Computed values

At the HSE06 ΔSCF on r2SCAN+rVV10 geometries level, a surface Ga atom (bonded to 4 O, and to N of the adsorbate; 1.0 Å below the adsorbate-free surface's top heavy atom) beside intact adsorbed SiH3(NMe2) on amorphous InGaZnO4 with a surface OH density of 6.9 nm⁻² (at a coverage of 0.86/nm²) (remark: its lab check passed, but had no case like this; one small patch, and a learned potential made the glass; the surface is metastable, as it has a lower form; partly dissociated, with a bond stretched by over 18%) shows a Ga 2p3/2 CLS relative to the substrate component of 0.18 eV.